First-principles data

Compound	System	Method	Remark	Shortest bond length Si-O [Å]	Longest bond length Si-O [Å]	Bond length Si-O (to the adsorbate) [Å]
amorphous SiO2 with 4.1 Si-CH3 per nm²	surface Si atom (bonded to 3 O, and to O of the adsorbate; 1.2 Å below the adsorbate-free surface's top heavy atom) beside reacted RuO4 (turned into CH3O4Ru (with CH3 from the slab, on Si)), coverage 0.69 per nm²	r2SCAN+rVV10	one small patch, and a learned potential made the glass; other products may be lower	1.63	1.64	1.62